Simulation summary

Calculations on TaCo8 [I4/mmm] with HSEsol yield a net magnetization of 1.46 Bohr magnetons per atom.